Calculated properties

amorphous InGaZnO4 (cooled at 3 K/ps), Zn atom (bonded to 4 O; 3.87 Å from the defect) at an O vacancy (charge 0; the missing O was bonded to 1 Ga and 3 Zn; nearest metals Ga at 1.6 Å, Zn at 1.8 Å, Zn at 1.8 Å, Zn at 3.1 Å and Ga at 3.4 Å) / r2SCAN (remark: such values missed their lab check; a learned potential made the glass) / ⁶⁷Zn NMR quadrupolar coupling parameter C_Q 10.6 MHz / asymmetry η_Q of the quadrupole coupling tensor 0.71